Calculated properties

## a-GaZnO (Ga:Zn = 5:1), O atom (bonded to 3 Ga and 1 Zn; 2.14 Å from the defect) at an O vacancy holding one H (charge -1; as H on metal; the missing O was bonded to 3 Ga; nearest metals Ga at 1.5 Å, Ga at 1.7 Å, Ga at 1.9 Å, Ga at 3.3 Å and Ga at 3.5 Å)
HSE06 on r2SCAN geometries results
remark: such values missed their lab check; a learned potential made the glass; metals trap two of the electrons, and in HSE06 such forms are almost never as stable as charge +1
quadrupole coupling C_Q of ¹⁷O: -2.37 MHz

## B20 cobalt monosilicide [P2_13]
r2SCAN + Boltzmann transport results
remark: this method missed its lab check
electron mean free path at 295 K, as ρλ over the phonon-limited resistivity: 15.8 nm
current-weighted electron mean free path at 295 K: 29.1 nm

## amorphous Si3N4 with surface densities of 4.3 NH2 and 4.3 NH per nm², reaction N-H* + AlH3(NMe3) → N-AlH2(NMe3)* + H2 (AlH3(NMe3) = trihydrido(trimethylamine)aluminium), 1.16 nm² cell
ωB97M-V//r2SCAN+rVV10 results
remark: not checked against measurements; its edge-sharing tetrahedra may be unusually reactive; one patch of a glass that a learned potential made; the slab has a lower form
reaction energy (from the separated reactants to the adsorbed products): -1.24 eV
reaction energy (from the separated reactants to the separated products): -1.11 eV
reaction energy (from the separated reactants to the separated products, with the surface annealed): -1.29 eV
desorption energy of the gaseous product: 0.13 eV

## monoclinic hafnium oxide [P2_1/c], Ti_Hf–F_i complex, in its lowest form at each charge
HSE06 results
remark: not checked against measurements
relaxation volume (charge -2, Fermi level at the valence band top): 1.1 Å³
relaxation volume (charge -2, Fermi level at the conduction band bottom): 1.0 Å³

## surface dissociation step NH2CH2CH2NH* + * → NH2CH2CH2N* + H* on Al/Ni-terminated NiAl(110)
RPBE//rev-vdW-DF2 results
activation barrier from the adsorbed reactant: 1.06 eV

## diamond cubic silicon, Pt_Si–Sn_Si complex, net spin 0 μB at charge +2 and 1 μB at charge +1
DD-r2SCAN results
remark: such values missed their lab check
emission width at 0 K (electron capture at charge +2): 0.10 eV

## indium-doped Al0.83Sc0.17N, rocksalt phase, doping level 8.33% of cation sites, stress-free, one quasi-random Al36Sc8In4N48 cell
HSE06 on r2SCAN+rVV10 geometries results
remark: the same calculation in r2SCAN+rVV10 missed its lab check
energy relative to the wurtzite phase: 280.7 meV per formula unit

## InGaZnO4 [P2/m], Sn on In's site next to a vacancy of Zn, Ga and Zn ordered in rows, charge -1, on the In site with 6 O at 2.17 to 2.23 Å, atom: O with 2 Ga at 1.84 Å and 1 Zn at 2.12 Å, 2.1 Å from the defect
r2SCAN ΔSCF results
remark: such values missed their lab check
core-level O 1s binding-energy shift (relative to the same site in the perfect crystal): -1.12 eV
core-level O 1s binding-energy shift (relative to the mean over O's sites in the perfect crystal): -0.86 eV
initial-state part of the O 1s shift (relative to the same site in the perfect crystal): -1.18 eV
final-state (screening) part of the O 1s shift (relative to the same site in the perfect crystal): 0.06 eV

## surface reaction CH4_ads → CH3_ads + H_ads on Ir(111) with 5.8 × 10¹⁴ cm⁻² of preadsorbed I, 1.03 nm² cell
optB88-vdW//rev-vdW-DF2 results
remark: the same calculation in rev-vdW-DF2 missed its lab check on clean surfaces' barriers
activation barrier from the adsorbed reactant: 0.99 eV
reverse activation barrier from the separately adsorbed products: 0.86 eV
energy of the transition state relative to the gas-phase reactant: 0.70 eV
energy of the transition state less that on the clean surface, both relative to the gas: 0.19 eV

## gas-phase dissociation WO2(NMe2)2 → WO2(NMe2) + NMe2
r2SCAN-D4//ωB97X-D3(BJ) results
remark: not checked against measurements
bond dissociation energy at 0 K: 3.71 eV

## non-crystalline In2O3, H atom (of a hydroxyl; nearest O at 0.970 and 2.21 Å; its O has In at 2.31 Å (which has 6 O), In at 2.32 Å (6 O), In at 2.49 Å (6 O)) at interstitial H (charge -1; as a hydroxyl; nearest metals In at 2.6 Å, In at 2.7 Å, In at 2.7 Å, In at 2.8 Å and In at 2.9 Å)
LAK on r2SCAN geometries results
remark: such values missed their lab check, which had only other elements; a learned potential made the glass; it may ionize in a larger cell; metals trap two of the electrons, and in HSE06 such forms are almost never as stable as charge +1
quadrupole coupling C_Q of ²H: 0.289 MHz
field-gradient asymmetry η: 0.03

## the reaction cyclo[C(CH2CH3)(SiH2)CHCHCHCH]* → cyclo[C(CH2CH3)(SiH)CHCHCHCH]* + H* on Si-terminated NiSi2(111)
harmonic transition-state theory on RPBE//rev-vdW-DF2 results
log10 of the forward rate constant in s⁻¹ (200 °C): 10.0
log10 of the forward rate constant in s⁻¹ (300 °C): 10.6
log10 of the forward rate constant in s⁻¹ (400 °C): 11.0
log10 of the backward rate constant in s⁻¹ (300 °C, per site at unit coverages): 7.4

## single tungsten adatom at an A-type step, with its square microfacet, on Ru(0001)
PBEsol results
remark: the same calculation in r2SCAN+rVV10 missed its lab check on metal adatoms; one such structure, met by chance
adsorption energy from the free atom, once it has entered or rearranged the surface: -8.918 eV

## a-In–Ga–Zn–O with cation ratio In:Ga:Zn = 10:1:1, O atom (bonded to 2 In, 1 Ga and 1 Zn at 2.00 to 2.33 Å), defect-free, quenched sample 1
r2SCAN with semicore states results
remark: such values missed their lab check; a learned potential made the glass
quadrupole coupling C_Q of ¹⁷O: 4.26 MHz

## reaction HCl* → Cl* + H* on Al-terminated θ-CuAl2(001) precovered with 9.6 Cl per nm², 1.46 nm² cell
RPBE//rev-vdW-DF2 results
remark: the layer has a lower arrangement that the search missed; the surface itself rearranges; may include a further rebuilding of the surface; any barrier to entering the layer is left out
energy of the transition state relative to the gas-phase reactant: 0.96 eV

## zinc-blende AlAs [F-43m], vacancy on As's site, charge +1, no free-carrier scattering
PBEsol (partly with r2SCAN force constants) + T-matrix and Boltzmann transport results
remark: the same calculation in r2SCAN missed its lab check on dopants that give free carriers; the defect's scattering is probably a little low; a lower structure may have been missed; this charge state may not be the stable one; rough, as an atom is too loosely held to be harmonic
lattice thermal conductivity at 300 K (1e17 defects/cm³): 69.3 W/(m K)
lattice thermal conductivity at 300 K (1e18 defects/cm³): 62.8 W/(m K)
lattice thermal conductivity at 300 K (1e19 defects/cm³): 42.2 W/(m K)
lattice thermal conductivity at 300 K (1e20 defects/cm³): 16.0 W/(m K)
lattice thermal conductivity at 300 K (1e21 defects/cm³): 4.21 W/(m K)

## isolated neutral Cu–Ba atom pair, lowest electronic state found, relative to the separate atoms
scalar-relativistic PBE0 results
remark: not checked against measurements
interaction energy (1.3 Å apart): 41.23 eV
interaction energy (1.4 Å apart): 26.74 eV
interaction energy (1.5 Å apart): 17.29 eV
interaction energy (1.6 Å apart): 11.10 eV
interaction energy (1.8 Å apart): 4.394 eV
interaction energy (2 Å apart): 1.421 eV

## MoO2Br(ads) → MoO2(ads) + Br(ads) on the Mo(111) surface
rev-vdW-DF2 results
Mo-Br distance in the transition state (breaking bond): 3.65 Å
magnitude of the transition state's imaginary frequency (rigid slab): 37 cm-1
net Bader charge on the adsorbate in the transition state: -1.93 e
zero-point correction to the forward barrier: -0.01 eV

## gaseous P(NMe2), name: (dimethylamido)phosphorus
r2SCAN-D4//ωB97X-D3(BJ) results
electronic energy of the triplet relative to the singlet: 0.02 eV

## isolated neutral Ba–La atom pair, lowest electronic state found, spin-unrestricted
scalar-relativistic MP2 results
remark: unlike r2SCAN's
net number of unpaired spins (1.4 Å apart): 1
net number of unpaired spins (1.6 Å apart): 3
net number of unpaired spins (2.4 Å apart): 1
net number of unpaired spins (2.6 Å apart): 1
net number of unpaired spins (2.8 Å apart): 1

## otherwise H-covered Si0.75Ge0.25(001)-2×1, strained to the lattice of Si (−1.0%), reaction SiHCl3(g) → SiHCl2* + Cl* (dissociative adsorption) at the two atoms of one dimer (bare Si and bare Si), 2.36 nm² cell
transition-state theory on r2SCAN+rVV10 results
remark: this method missed its lab check on barriers; one random arrangement of the alloy
log10 of the rate constant of crossing the barrier in s⁻¹ (from the adsorbed state, 800 °C): 10.9
log10 of the rate constant of crossing the barrier in s⁻¹ (from the adsorbed state, 1000 °C): 11.0

## Ti substituting for Zr in free-standing monolayer 1T-ZrSe2
rev-vdW-DF2 results
remark: such values missed their lab check
transition level above valence band (0/-1): 0.54 eV
transition level below conduction band (0/-1): -0.08 eV
transition level relative to the vacuum level (0/-1): -5.22 eV

## interstitial C at the coincidence interface of Al3Sc(111) with N-terminated WC-type TaN(0001), most stable interstitial site, one solute atom per 0.87 nm², matched at 1:4 surface cells, rotated by 0°, TaN strained by -1.6% and -1.6%
r²SCAN results
remark: not checked against measurements; an idealized interface, with no sites tried inside the TaN
segregation energy from an interstitial site in bulk Al3Sc (negative if bound): 0.23 eV

## gaseous Ru(O2CH)2, name: bis(formato)ruthenium
ωB97X-D3(BJ) results
zero-point energy: 1.327 eV

## the gas-phase ion-pair formation e⁻ + LaCl2(OMe) → LaCl2⁺ + OCH3⁻ + e⁻
r2SCAN-D4//ωB97X-D3(BJ) results
remark: not checked against measurements
thermochemical threshold energy at 0 K: 9.28 eV

## amorphous In-Ga-Zn oxide (In:Ga:Zn = 2:2:1), In atom (neighbours O at 2.16, 2.17, 2.23, 2.25 and 2.34 Å; H at 1.84 Å; nearest metal Ga at 3.19 Å; 1.84 Å from the defect) at interstitial H (charge -1; as H on metal; nearest metals In at 1.8 Å, In at 1.9 Å, Ga at 2.7 Å, Ga at 3.2 Å and In at 3.4 Å)
r2SCAN ΔSCF results
remark: not checked against measurements; a learned potential made the glass; usually not the lowest form at this charge; without the cell's charged background, about 0.2 eV higher per unit of positive charge
core-level In 3d binding-energy shift (relative to its element's mean in the defect-free film): -0.34 eV

## a-InZnO (In:Zn = 1:3), O atom (neighbours Zn at 2.01 Å (which has 3 O), Zn at 2.07 Å (4 O), Zn at 2.15 Å (4 O), In at 2.16 Å (5 O); 1.75 Å from the defect) at an O vacancy holding one H (charge +1; as H on metal; the missing O was bonded to 1 In and 3 Zn; nearest metals Zn at 1.7 Å, In at 2.1 Å, Zn at 2.2 Å, Zn at 2.5 Å and Zn at 3.1 Å)
r2SCAN ΔSCF results
remark: not checked against measurements; a learned potential made the glass; without the cell's charged background, about 0.2 eV higher per unit of positive charge
core-level O 1s binding-energy shift (relative to its element's mean in the defect-free film): 0.31 eV

## bcc W(110) roughened by 0.75 monolayer of its own atoms on random lattice sites, mean of 2 samples, 114 Å² surface cell
r²SCAN results
remark: not checked against measurements
fraction of reflected electrons that keep their in-plane wavevector: 0.36
fraction of electrons reflected into another band: 0.35

## amorphous In-Ga-Zn oxide (In:Ga:Zn = 2:1:3), Zn atom (bonded to 5 O; 2.52 Å from the defect) at interstitial H (charge -1; as a hydroxyl; nearest metals Zn at 2.5 Å, Zn at 2.5 Å, Zn at 2.6 Å, In at 2.7 Å and In at 2.7 Å)
r²SCAN results
remark: such values missed their lab check; a learned potential made the glass; metals trap two of the electrons, and in HSE06 such forms are almost never as stable as charge +1; includes a lasting rearrangement of the glass
quadrupole coupling C_Q of ⁶⁷Zn: 13.9 MHz
field-gradient asymmetry η: 0.55

## a-In–Ga–Zn–O with cation ratio In:Ga:Zn = 1:3:2, O atom (bonded to 2 Ga and 1 Zn at 1.92 to 2.00 Å), defect-free, quenched sample 2
r²SCAN results
remark: such values missed their lab check; a learned potential made the glass
quadrupole coupling C_Q of ¹⁷O: 3.82 MHz
field-gradient asymmetry η: 0.72

## substitutional nitrogen impurity (N_O) in amorphous In-Ga-Zn-O of composition In:Ga:Zn = 1:1:2, at an O site originally bonded to Zn at 1.96 Å, Zn at 1.97 Å, Zn at 2.12 Å, In at 2.17 Å
HSE06 results
remark: a learned potential made the glass; not checked against measurements, and a related check on crystals missed; a single hole may be bound too weakly; one site in one model
effective correlation energy U: 0.89 eV

## antipolar Pbca polymorph of Hf0.5Zr0.5O2 co-substituted with gallium (6.25% of metal sites) and scandium (6.25% of metal sites) and compensated by oxygen vacancies (3.12% of oxygen sites), stress-free, one quasi-random Hf14Zr14Ga2Sc2O62 cell
r2SCAN+rVV10 results
effective coordination number of Ga: 5.5
mean bond length of Ga: 1.991 Å
effective coordination number of Hf: 6.7
mean bond length of Hf: 2.124 Å
effective coordination number of Zr: 6.6
mean bond length of Zr: 2.137 Å